Calculated properties

According to r2SCAN ΔSCF on r2SCAN+rVV10 geometries, a surface O atom (bonded to Si, and to Ga of the adsorbate; 0.3 Å below the adsorbate-free surface's top heavy atom) beside the adsorbed product of the step O-GaCl2* + H → O-GaCl* + HCl (earlier: GaCl3 monomer binds at O-H and loses Cl as HCl) on hydroxylated α-cristobalite SiO$_{2}$(101) (single silanols, 4.9 OH/nm²) (surface concentration Γ = 0.61 nm⁻²) (remark: its lab check passed, but had no case like this; the product may have lower forms) has an O 1s binding energy (referenced to the vacuum level of the adsorbate-free surface, calibrated to one measured line) of 536.76 eV, an E$_{B}$(O 1s) − E$_{B}$(substrate O 1s) of -1.22 eV, an initial-state contribution to the substrate-referenced oxygen 1s binding-energy shift of -0.63 eV and a ΔBE_final(O 1s) vs. substrate peak of -0.59 eV.
At the r2SCAN ΔSCF on r2SCAN+rVV10 geometries level, an O atom (bonded to H and C; accepting an H bond from O, donating an H bond to O) of intact adsorbed acetylacetone (enol) on α-Al$_{2}$O$_{3}$ with a hydroxylated (0001) facet carrying terminal OH at 5.1 nm⁻² and bridged OH at 5.1 nm⁻² (surface concentration Γ = 0.73 nm⁻²) (remark: a bond of the surface opens) shows an O 1s binding energy (referenced to the vacuum level of the adsorbate-free surface, calibrated to one measured line) of 539.47 eV, an E$_{B}$(O 1s) − E$_{B}$(substrate O 1s) of 2.95 eV, an initial-state contribution to the substrate-referenced oxygen 1s binding-energy shift of 2.69 eV and a ΔBE_final(O 1s) vs. substrate peak of 0.26 eV.